Computed values

* PbHg2Zn2S5 in Imm2: MACE-MPA-0 (machine-learned potential) atomic volume 25 A^3/atom
* PbTaO3 in Pm-3m: LDA compression modulus 221 GPa
* TiTaAlC in P$\bar{6}$m2: PBEsol near-Fermi-level density of states (DOS, window half-width ≈ 0.4 eV) 0.336 states/eV per atom, relative energy vs. the P$\bar{3}$m1 ordering with 0% heteroatomic pairs -32.68 meV atom⁻¹
* MnNbC$_2$ in Amm2: PW91 near-Fermi-level density of states (DOS, window half-width ≈ 0.2 eV) 0.512 states/eV per atom, average Fermi velocity 3.660 10⁵ m/s, spin polarisation of the electronic states near the Fermi level -30.28 %, max. atomic spin moment m$_s$ 1.020 μ_B
* Hf2Mo3N5 in R-3m: PBE (remark: doubtful) near-Fermi-level density of states (DOS, window half-width ≈ 0.2 eV) 0.560 states/eV per atom
* ordered Au$_2$Sb$_{0.75}$As$_{0.25}$ in P4mm: SevenNet-l3i5 (machine-learned potential) atomic volume 21 A^3/atom
* Ag$_5$CoSn$_2$ in Pmm2: LDA formation energy 0.1 eV atom⁻¹
* CoWP in Pnma: PBE+SOC near-Fermi-level density of states (DOS, window half-width ≈ 0.4 eV) 0.638 states/eV per atom